anglesite (PbSO4) in No. 62 | r2SCAN shifted to the HSE06 gap with spin–orbit coupling | index of refraction along a at a wavelength of 589 nm: 1.95 | RI at 589 nm (along b): 1.92 | n (E ∥ c, λ = 589 nm): 1.93; vs experiment: refractive index = 1.88 (at 589 nm), refractive index = 1.88 (anglesite, at 589 nm, single value)
Ge2 O6 Si1 in No. 72 | r2SCAN shifted to the HSE06 gap | index of refraction along a at a wavelength of 589 nm: 1.57 | RI at 589 nm (along b): 1.58 | n (E ∥ c, λ = 589 nm): 1.57
Cl5 K1 Mn1 Sn1 in No. 15 | r2SCAN+U+rVV10 shifted to the HSE06 gap | refractive index n for 589 nm light polarised nearly normal to the b–c plane: 1.87 | RI at 589 nm (along b): 1.89 | refractive index (589 nm, 4° from c): 1.90
Ag1 Cu1 F3 in No. 12 | r2SCAN shifted to the HSE06 gap | refractive index at 589 nm in a direction 30° from the a axis: 1.70 | refractive index (589 nm, 16° from c): 1.87 | RI at 589 nm (along b): 1.93
Eu1 Fr1 Mo2 O8 in No. 164 | r2SCAN+U shifted to the HSE06 gap | RI at 589 nm (polarization ⊥ c): 1.70 | n (E ∥ c, λ = 589 nm): 1.71
C18H20N2S2 in No. 2 | r2SCAN+rVV10 shifted to the HSE06 gap | refractive index at 589 nm in a direction 46° from the a axis: 1.60 | RI at 589 nm (vibration direction 38° from b): 2.04 | refractive index at 589 nm in a direction 49° from the a axis: 2.14
C12H12BiI3N2 in No. 2 | r2SCAN shifted to the HSE06 gap with spin–orbit coupling | refractive index at 589 nm in a direction 42° from the a axis: 2.00 | refractive index (589 nm, 20° from c): 2.18 | refractive index at 589 nm in a direction 48° from the a axis: 2.34
Pb2HgO2IBr in Cm | r2SCAN shifted to the HSE06 gap with spin–orbit coupling | refractive index n for 589 nm light polarised almost normal to the a–b plane: 2.50 | RI at 589 nm (along b): 2.60 | refractive index at 589 nm in a direction 7° from the a axis: 2.74
O5 U2 in No. 15 | r2SCAN+U shifted to the HSE06 gap | n (E ∥ c, λ = 589 nm): 2.04 | RI at 589 nm (along b): 2.11 | refractive index at 589 nm normal to the bc plane: 2.17
C10H16O5 in No. 2 | r2SCAN+rVV10 shifted to the HSE06 gap | refractive index at 589 nm in a direction 58° from the a axis: 1.57 | RI at 589 nm (vibration direction 43° from b): 1.60 | refractive index (589 nm, 39° from c): 1.64
Ba2 Ca1 F12 Mg3 in No. 166 | r2SCAN shifted to the HSE06 gap | RI at 589 nm (polarization ⊥ c): 1.47 | n (E ∥ c, λ = 589 nm): 1.48
C13H5Cl4N2S in No. 2 | r2SCAN+rVV10 shifted to the HSE06 gap | index of refraction along a at a wavelength of 589 nm: 1.64 | RI at 589 nm (⊥ ac plane): 2.31 | refractive index (589 nm, 6° from c): 2.56
Ni1 O8 V3 in No. 5 | r2SCAN+U shifted to the HSE06 gap | RI at 589 nm (along b): 2.03 | refractive index (589 nm, 22° from c): 2.03 | refractive index at 589 nm in a direction 19° from the a axis: 2.11
MgScCrS4 in Imma | r2SCAN shifted to the HSE06 gap | index of refraction along a at a wavelength of 589 nm: 2.74 | RI at 589 nm (along b): 2.70 | n (E ∥ c, λ = 589 nm): 2.68
Ga2 Se2 Te2 Zn1 in No. 1 | r2SCAN+rVV10 shifted to the HSE06 gap | RI at 589 nm (vibration direction 41° from b): 3.11 | refractive index at 589 nm in a direction 3° from the a axis: 3.12 | refractive index (589 nm, 29° from c): 3.35
Ag3 In1 O8 P2 in No. 12 | r2SCAN shifted to the HSE06 gap | refractive index (589 nm, 23° from c): 1.87 | RI at 589 nm (along b): 1.87 | refractive index at 589 nm in a direction 18° from the a axis: 1.88